Calculated properties

Calculations on Ti2Rh2CoCuAl2 (P-4m2) with GGA-PBEsol yield a compression modulus of 189 GPa.
With MACE-MPA-0 (machine-learned potential), we obtain for V2CoGa (Immm) (shear strain of +1.12% between the [001] and [010] directions) (remark: doubtful: it relaxed to a cell whose proportions differ from the given one's by over 8%) a strain energy of 0.443 meV per atom and a shear stress of 0.996 GPa.
With GGA-PBEsol, we obtain for AlCo3 (Pm-3m) a cell volume per atom of 11.0 Å³/atom.
Calculations on TaWNb2Si4Sb4 (I4mm) with GGA-PBEsol yield a C33 of 277.2 GPa, a C44 of 108.5 GPa, a Poisson's ratio (Voigt–Reuss–Hill average) of 0.226, a longitudinal acoustic velocity (polycrystalline average) of 5.650 km/s, a transverse sound velocity v_t of the polycrystalline aggregate of 3.360 km/s and a Debye temperature from elastic constants of 425.1 K.